formula; symmetry; theory; result
Ba2LaBiO6; No. 148; hybrid DFT (HSE06); volume 17 Å3/atom
GaAlNP; No. 26; DFT (r2SCAN); E_f -0.7 eV/atom
TiNbMoAl5; No. 123; SOGGA; volume 16 Å3/atom
PtNiGe; No. 129; AM05; volume 13 Å3/atom
Zr2Ir2BiSb; No. 115; PET-OMAD-S (machine-learned potential); "elastic stiffness constant C44 52.83 GPa; Voigt-Reuss-Hill Poisson ratio ν_VRH 0.336; polycrystalline longitudinal elastic wave velocity vl 4.233 km/s; polycrystalline shear wave velocity 2.106 km/s; Debye temperature (elastic) 253.8 K"
HfZr2NbN4; Pmm2; HSE12+SOC; N(E) within ~0.2 eV of EF 0.312 states/eV per atom
NbRu2Pt; P4/mmm; PET-MAD-S 1.6 (machine-learned potential); E_f -0.4 eV/atom
Co3AlNi2; No. 156; HISS; "N(E) within ~0.2 eV of EF 0.294 states/eV per atom; spin polarization around the Fermi energy -18.70 %; max. atomic spin moment ms 2.159 μB"